Formula  Symmetry  System  Theory  Result
CdZnSeTe  P3m1  +3% biaxial strain in the (10-10) plane, other dimensions held  DFT-PBE  mean distance to the nearest neighbour 2.627 Å; shortest distance from Te to its first shell of neighbours 2.708 Å; longest distance from Te to its first shell of neighbours 2.928 Å
ordered CdS₀.₂Te₀.₈  R3m, rhombohedral  +1.6% strain along [112̄0], no Poisson relaxation  DFT-PBEsol  mean distance to the nearest neighbour 2.733 Å; shortest distance from Te to its first shell of neighbours 2.796 Å; longest distance from Te to its first shell of neighbours 2.823 Å
tetragonal Fe2As  P4/nmm  +1.5% biaxial strain in the (001) plane, other dimensions held  DFT-PBE  mean distance to the nearest neighbour 2.426 Å; shortest distance from As to its first shell of neighbours 2.407 Å; longest distance from As to its first shell of neighbours 2.648 Å
SiO2  P6322  +2.4% biaxial strain in the (0001) plane, other dimensions held  DFT-PBE  mean distance to the nearest neighbour 1.622 Å; shortest distance from O to its first shell of neighbours 1.619 Å; longest distance from O to its first shell of neighbours 1.624 Å
Y₂In₂AlN₅  R3̄m, rhombohedral  +3% (0001) biaxial strain, out-of-plane dimension fixed  DFT-PBEsol  mean distance to the nearest neighbour 2.346 Å; shortest distance from N to its first shell of neighbours 2.262 Å; longest distance from N to its first shell of neighbours 2.408 Å
Hf2V  P-3m1  on the lattice of Hf2Ta  DFT-PBE  mean distance to the nearest neighbour 2.875 Å; mean distance from the V site to its 12 nearest neighbours 2.933 Å
CoPdGe  P4/nmm, tetragonal  lattice fixed to that of TiPdGe  DFT-PBEsol  mean distance to the nearest neighbour 2.511 Å; mean distance from the Co site to its 12 nearest neighbours 2.726 Å
HfPtS2Se2  -  sheet  DFT-PBEsol  mean distance to the nearest neighbour 2.474 Å; height between the outermost atoms 3.282 Å; lattice constant a 3.627 Å; lattice constant b 5.937 Å; mean distance from the Hf site to its 6 nearest neighbours 2.607 Å
Fe₂CoPd  P4/mmm, tetragonal  -1.5% (001) biaxial strain, out-of-plane dimension fixed  DFT-PBEsol  mean distance to the nearest neighbour 2.466 Å; shortest distance from Co to its first shell of neighbours 2.411 Å; longest distance from Co to its first shell of neighbours 2.661 Å
ordered HgSe₀.₈Te₀.₂  I4̄m2, tetragonal  +1.5% strain along [100], no Poisson relaxation  DFT-PBEsol  mean distance to the nearest neighbour 2.695 Å; shortest distance from Se to its first shell of neighbours 2.679 Å; longest distance from Se to its first shell of neighbours 2.692 Å
ordered W₀.₂₅Mo₀.₇₅O₃  Pm, monoclinic  -1.5% (001) biaxial strain, out-of-plane dimension fixed  rev-vdW-DF2  mean distance to the nearest neighbour 1.775 Å; shortest distance from W to its first shell of neighbours 1.710 Å; longest distance from W to its first shell of neighbours 2.010 Å
Os₃NiSb₃As₅  Pm, monoclinic  lattice fixed to that of Fe₃NiSb₃As₅  DFT-PBE  mean distance to the nearest neighbour 2.432 Å; mean distance from the Os site to its 6 nearest neighbours 2.504 Å
RhCo₃Ni₄Al₈  P4/mmm, tetragonal  shear strain of +1.5% between the [110] and [001] directions  DFT (LDA)  mean distance to the nearest neighbour 2.429 Å; shortest distance from Rh to its first shell of neighbours 2.521 Å; longest distance from Rh to its first shell of neighbours 2.983 Å
LuInSn  Imma, orthorhombic  lattice fixed to that of LuAlSn  DFT-PBE  mean distance to the nearest neighbour 2.948 Å; mean distance from the In site to its 8 nearest neighbours 2.932 Å
TiMo3CN3  P3m1  +1.12% shear strain between [1-100] and [0001]  DFT (r2SCAN)  mean distance to the nearest neighbour 2.150 Å; shortest distance from Mo to its first shell of neighbours 2.132 Å; longest distance from Mo to its first shell of neighbours 2.257 Å
ordered IrGe₀.₂₅Si₀.₇₅  R3, rhombohedral  lattice fixed to that of Co₄GeSi₃  DFT-PBEsol  mean distance to the nearest neighbour 2.338 Å; mean distance from the Ir site to its 13 nearest neighbours 2.553 Å